DFT results

| Compound | Theory | Result |
|---|---|---|
| Au (111) (Fm-3m)/GaPO4 (0001) (P3121) interface | r2SCAN+rVV10 | shortest interatomic distance across the interface 2.30 angstrom |
| NiSi2 (111) (Fm-3m)/AlF3 (0001) (R-3c) interface, coincidence cell 2 | r2SCAN+rVV10 | shortest interatomic distance across the interface 1.77 angstrom; potential step due to the interface dipole -2.62 eV |
| P-6m2 ZrTe(10-10) on P21/c As2S3(010), fit 2 | r2SCAN+rVV10 | shortest interatomic distance across the interface 3.43 angstrom; potential step due to the interface dipole -0.0740 eV |
| P4/mmm FePt(100) on Fddd Sc2S3(001) | r2SCAN+rVV10 | shortest interatomic distance across the interface 2.44 angstrom; potential step due to the interface dipole 0.687 eV |